The (H_i + N_O) complex in zinc monoxide (ZnO) (charge +1, spin 1/2, about Cs symmetry, nucleus: Zn with 3 O at 1.96 to 1.98 Å and 1 N at 1.98 Å, 1.98 Å from the atom with the most spin, mean of 2 alike) was studied in r²SCAN on HSE06 geometries, where its quadrupole coupling eQVzz/h of ⁶⁷Zn equals 6.02 MHz and its net spin on the atom (in its Voronoi cell) equals 0.016 electrons.